Simulation summary

compound; space group; case; functional; remark; result
amorphous ternary oxide containing indium and zinc in a mole ratio of 2 to 1; -; "O atom (neighbours In at 2.05 Å (which has 5 O), Zn at 2.05 Å (4 O), In at 2.08 Å (5 O); 2.72 Å from the defect) at an O vacancy with one H 3.7 Å away (charge -1; as H on metal; the missing O was bonded to 1 In and 2 Zn; the metals nearest to the vacant site are Zn at 1.7 Å, In at 1.8 Å, Zn at 1.8 Å, Zn at 3.0 Å and In at 3.4 Å)"; HSE06 ΔSCF on r2SCAN geometries; "not checked against measurements; a learned potential made the glass; it may ionize in a larger cell; metals trap two of the electrons, and in HSE06 such forms are almost never as stable as charge +1; without the cell's charged background, about 0.2 eV higher per unit of positive charge"; O 1s core-level shift (CLS) from the mean O binding energy in the pristine film -0.32 eV
a single Mo adatom at a close-packed step, with Cu in every second site of its edge, of Mo(110); -; -; r2SCAN+rVV10; "this method missed its lab check on barriers; the adatom is metastable, as it's lower once it enters or rearranges the surface; the slab's magnetism may be an artefact; the added element's arrangement is assumed"; "energy barrier for an adatom at the upper step edge to descend by exchange with a step-edge atom 0.411 eV; saddle-point energy for step descent by exchange relative to the terrace-diffusion saddle point 0.345 eV"
Al-doped wurtzite CdS (P6₃mc) with Al on 2.78% of the Cd sites (5.5×10²⁰ cm⁻³); -; without spin-orbit coupling, r2SCAN+rVV10 cell size and shape kept as before doping, periodically spaced neutral dopants; DFT (r2SCAN); not checked against measurements; "Fermi-surface band velocity as a fraction of the undoped band's, corrected for folding by the dopant superlattice 0.99; unfolded-band spectral weight at kF 98 %; site-projected band weight on Al (Fermi surface) 0.9 %; pre-doping band weight on the replaced atom at EF 1.3 %"
HCHO(a) → CH₂(a) + O(a) on Ru(0001) precovered with 1.3 hexafluoroacetylacetonato ligands/nm²; -; 1.59 nm² cell, hfac: hexafluoroacetylacetonate; harmonic transition-state theory on rev-vdW-DF2; "this method missed its lab check on clean surfaces' barriers; any barrier to entering the layer is left out"; log10(sr) at 300 °C, with sr the reactive sticking coefficient without blocking by the layer 0.0
zinc-blende InP; F-43m; N on P's site next to O on P's site, charge 0, spin 1/2, about Cs symmetry, nucleus: In with 1 N at 2.25 Å and 2 P at 2.63 Å, with the most spin; hybrid DFT (HSE06); -; "site spin magnetisation (Voronoi-cell integration) 0.331 electrons; integrated s spin density inside the atomic PAW sphere 0.131 electrons; integrated p spin density inside the atomic PAW sphere 0.131 electrons; d-orbital spin population in the atom's PAW sphere 0.004 electrons"
amorphous SiOₓ with x = 1.5 (modelled as Si44O66); -; reaction Si-O + HCl → Si-Cl + H-O of one molecule with one Si-O bond, at one 1.66 Å bond picked for a low transition state, with the attacked Si bonded to 3 O and 1 Si, and the leaving O to 2 Si at an angle of 121° to the bond, at the transition state; r2SCAN+rVV10; "the glass is a bond-switching model; a higher saddle may lie on the way"; "distance of the departing oxygen atom from the attacked silicon atom 2.75 Å; Si–Cl distance (attacked atom to the molecule's Cl) 2.13 Å; distance between the attacking molecule's chlorine and the transferring hydrogen 2.48 Å; distance between the leaving O and the transferred H 0.97 Å"
W substituting for Rh at the Σ3 (111)[1-10] symmetric tilt grain boundary in CsCl-type RhAl; -; one solute atom per 0.61 nm²; DFT-PBEsol; "not checked against measurements; the fracture surfaces are metastable"; effect of solute on work of separation, per solute atom, Rice-Wang (positive = cohesion-enhancing, negative = embrittling), without solute rearrangement to other surface sites 1.16 eV
OH-terminated α-cristobalite SiO₂(101) with 4.9 single Si-OH groups per nm²; -; "band of the O-H stretch of hydrogen-bonded OH bonded to Ge (the higher in wavenumber of 2 such; one mode per cell) at the reacting site before the step Ge-O-H* + Hf(NMe2)4 → Ge-O-Hf(NMe2)3* + HNMe2 (earlier: GeCl4 binds at O-H and loses Cl as HCl, then H2O replaces the grafted group's Cl with OH, releasing HCl (three times)), lateral cell size 1.6 nm²"; DFT-PBEsol; not checked against measurements; infrared intensity per cell for polarization perpendicular to the surface 36 km/mol
the reaction CH3CH2CH2CH3* → CH3CH2CH2CH2* + H* on Al/Cu-terminated θ-CuAl2(101); -; -; optB88-vdW//rev-vdW-DF2; not checked against measurements; ΔEr (each adsorbed species calculated separately) 0.21 eV
first transition state in the aqueous cleavage of the Si-O bond of Si(CH2CH2CF3)(CH3)2-OSiH3 (a cluster model of a silylated oxide or low-k film) by OH⁻; -; "3 further explicit waters, etchant at 1 mol/L, associative path; at this point: Si-O forms"; ωB97M-V/SMD//B3LYP-D4; -; "Wiberg bond index of the Si–O bond to the leaving group 0.60; net atomic charge of the silicon centre from intrinsic atomic orbitals 1.53 e; net atomic charge of the leaving O from IAO population analysis -1.03 e; Si-O WBO (bond being formed) 0.17"
CO₂/aminated m-HfO₂(001) (3.8 μ-NH₂ and 3.8 μ-OH per nm²); -; coverage 0.95 per nm², reacted: CH2NO2 (with NH2 from the surface, on Hf); ωB97M-V//r2SCAN+rVV10; "not checked against measurements; the surface is metastable, as it has a lower form; other products may be lower"; adsorption energy of the reacted state relative to the gas-phase molecule (negative if exothermic) -1.25 eV
amorphous Ga₂O₃ (a-Ga₂O₃); -; "Ga atom (neighbours O at 1.83, 1.84 and 1.94 Å; H at 1.54 Å; nearest metal Ga at 2.91 Å; 1.54 Å from the defect) at interstitial H (charge -1; as H on metal; nearest metals Ga at 1.5 Å, Ga at 2.6 Å, Ga at 3.4 Å, Ga at 3.4 Å and Ga at 3.5 Å)"; HSE06 ΔSCF on r2SCAN geometries; "not checked against measurements; a learned potential made the glass; usually not the lowest form at this charge; without the cell's charged background, about 0.2 eV higher per unit of positive charge"; Ga 2p core-level shift (CLS) from the mean Ga binding energy in the pristine film -0.87 eV
InAs; F4̄3m, cubic; constant hydrostatic P = 8 GPa, tension ∥ [111], other σij relaxed, σ and ε referenced to the state under P alone; DFT (r2SCAN); -; deformation enthalpy at 30% elongation 575.5 meV/atom
β-Si₃N₄(0001) with surface group densities of 6.0 nm⁻² for NH₂ and 6.0 nm⁻² for NH; -; etch step (*N)2(*NH)Si(CH3) + HF(g) + H2O(g) → (*N)2SiF(CH3)···*NH2 + H2O(g) (HF adding across the Si-N back bond (to *NH), with H2O as the proton's relay), periodic slab with a lateral area of 1.50 nm²; r2SCAN+rVV10; a proton is already shared or passed in the adsorbed state; "vibrational zero-point correction to ΔE‡ with respect to the pre-reaction adsorption complex 0.04 eV; ZPE correction to the coadsorption energy of both molecules before reaction 0.18 eV"
clean GaAs(110), strained by −1.5% in its plane; -; "reaction AsH3(g) → AsH2* + H* (dissociative adsorption; AsH2 goes to the Ga atom and H to the As atom) at two bonded surface atoms (bare Ga and bare As), 1.31 nm² cell"; ωB97M-V//r2SCAN+rVV10; not checked against measurements; "pre-reaction adsorption energy, negative when bound -0.66 eV; reaction energy ΔE, separated reactants → product -0.18 eV; reaction energy at the most stable site found, from separated reactants to product -0.75 eV"
AlN; P6₃mc, hexagonal; interstitial lithium at an undissociated basal-plane screw dislocation, Burgers vector 1/3⟨11-20⟩, line along ⟨11-20⟩, core structure: shuffle set, in the middle of a six-membered ring, one defect per 12.4 Å of line; DFT (r2SCAN); this method missed its lab check in Si; Eb to the dislocation (q = +1, Eb > 0 attractive) 0.24 eV